{"compound": "delafossite LaCuO2", "space_group": "R-3m", "system": "neutral Cu vacancy, 32-atom cell, from the pure elements", "method": "r2SCAN", "remark": "doubtful: it includes the strain energy of another functional's geometry", "defect formation energy [eV]": 1.78}
{"compound": "AlAs3GaIn", "space_group": "Pm, No. 6", "system": "neutral arsenic antisite on the gallium site (site 2 of 2), 24-atom supercell, referenced to the pure elements", "method": "PBEsol", "defect formation energy [eV]": 1.92}
{"compound": "Mo2S3Se", "space_group": "P3m1, No. 156", "system": "neutral molybdenum antisite on the sulfur site (site 3 of 3), 24-atom supercell, referenced to the pure elements", "method": "optB88-vdW", "remark": "doubtful: it includes the strain energy of another functional's geometry", "defect formation energy [eV]": 5.15}
{"compound": "AlNTi2 MAX phase", "system": "neutral titanium vacancy, 32-atom supercell, referenced to the pure elements", "method": "PBEsol", "defect formation energy [eV]": 3.88}
{"compound": "CGe2Si", "space_group": "P-4m2, No. 115", "system": "neutral carbon antisite on the silicon site, 32-atom supercell, referenced to the pure elements", "method": "PBEsol", "defect formation energy [eV]": 0.59}
{"compound": "Cd2S3SeZn2", "space_group": "Pm, No. 6", "system": "neutral selenium self-interstitial, 32-atom supercell, referenced to the pure elements", "method": "PET-MAD-S 1.6 (machine-learned potential)", "defect formation energy [eV]": 1.61}
{"compound": "Ag2AlGaS4", "space_group": "I-4, No. 82", "system": "neutral silver antisite on the sulfur site, 32-atom supercell, referenced to the pure elements", "method": "PBEsol", "defect formation energy [eV]": 3.58}
{"compound": "Br2ClTl3", "space_group": "P-6m2, No. 187", "system": "neutral chlorine vacancy, biaxial ε_∥ = -2.4%, (0001) plane in the ordered lattice's basis, cell size 24 atoms, μ_i at pure-element values", "method": "PBEsol", "remark": "doubtful: it includes the strain energy of another functional's geometry", "defect formation energy [eV]": 3.71}
{"compound": "Na2SeO3 (sodium selenite)", "space_group": "P321, No. 150", "system": "neutral sodium vacancy (site 2 of 3), 36-atom supercell, referenced to the pure elements", "method": "MACE-MPA-0 (machine-learned potential)", "defect formation energy [eV]": 2.63}
{"compound": "SSe7W4", "space_group": "P3m1, No. 156", "system": "neutral selenium vacancy (site 2 of 7), 36-atom supercell, referenced to the pure elements", "method": "r2SCAN", "remark": "doubtful: it includes the strain energy of another functional's geometry", "defect formation energy [eV]": 2.83}
{"compound": "Mg2InAl3O8", "space_group": "Cm", "system": "neutral O vacancy (site 6 of 8), 56-atom cell, from the pure elements", "method": "PBE+D3(BJ)", "remark": "doubtful: it includes the strain energy of another functional's geometry", "defect formation energy [eV]": 5.29}
{"compound": "Al2InN3", "space_group": "Cm, No. 8", "system": "neutral nitrogen vacancy (site 1 of 6), 36-atom supercell, referenced to the pure elements", "method": "LDA", "defect formation energy [eV]": 3.50}
{"compound": "Cd3Mg2Te5", "space_group": "Cm, No. 8", "system": "neutral tellurium vacancy (site 3 of 5), 30-atom supercell, referenced to the pure elements", "method": "PBE", "defect formation energy [eV]": 3.62}
{"compound": "Li3As", "space_group": "Fm-3m", "system": "neutral As vacancy, 64-atom cell, Li-rich", "method": "MACE-MPA-0+D3(BJ) (machine-learned potential)", "defect formation energy [eV]": 1.02}
{"compound": "GaIn3N4", "space_group": "P3m1, No. 156", "system": "neutral indium antisite on the gallium site, 32-atom supercell, referenced to the pure elements", "method": "PBEsol", "defect formation energy [eV]": 0.72}
{"compound": "LuNaSSe", "space_group": "I41md", "system": "neutral S vacancy, 32-atom cell, from the pure elements", "method": "PBE+rVV10L", "remark": "doubtful: it includes the strain energy of another functional's geometry", "defect formation energy [eV]": 4.62}